Simulation summary

Compound, System, Method, Remark, Result
"TiN(111), with a full layer of NH in the places of the next N", "reaction N-Ti(NEtMe)3* + NH3 → N-Ti(NH2)(NEtMe)2* + HNEtMe (co-reactant's ligand exchange; following N-H* + Ti(NEtMe)4 → N-Ti(NEtMe)3* + HNEtMe; the grafted Ti is bonded to one N of the surface), 0.93 nm² simulation cell", rev-vdW-DF2//r²SCAN+rVV10, not checked against measurements, "ΔE_ads before reaction (negative if bound) -0.32 eV; E(separated products) − E(separated reactants) 0.15 eV; reaction energy ΔE, separated reactants → adsorbed products (before desorption) -0.22 eV; E_des of the gaseous product 0.36 eV"
amorphous ternary oxide containing indium and zinc in a mole ratio of 2 to 1, "O atom (bonded to 3 In at 2.10 to 2.15 Å), pristine structure from quench run 5", LAK on r²SCAN geometries, such values missed their lab check; a learned potential made the glass, ¹⁷O NMR quadrupolar coupling parameter C_Q 2.98 MHz
CH₂CCH(CH₂)O/Ir(100) adsorption system, -, rev-vdW-DF2, -, Bader charge on the adsorbate (net) -0.66 e; adsorption-induced work function change at a coverage of one adsorbate per 1.19 nm² -0.55 eV; highest adsorbate normal-mode frequency (harmonic approximation) 3027 cm^-1
otherwise clean GaN(10-10), "reaction CH3* + H* → CH4(g) (recombinative desorption) at two bonded surface atoms (In-CH3 and N-H), 1.32 nm² cell", rev-vdW-DF2//r²SCAN+rVV10, r2SCAN+rVV10 missed its lab check on barriers, "reaction barrier 2.56 eV; energy barrier of the reverse surface reaction, from adsorbed products 1.05 eV"